| Compound | Space group | Theory | Long-wavelength refractive index | High-frequency relative permittivity | Index of refraction at 589 nm | Δn (long-wavelength limit) | Birefringence at 589 nm | Direct-transition absorption onset at α = 1 × 10⁴ cm⁻¹ [eV] |
|---|---|---|---|---|---|---|---|---|
| WScBa2O6 | R-3m | r2SCAN+U shifted to the HSE06 gap | 2.42 | 5.84 | 2.08 | 0.109 | 0.136 | 1.18 |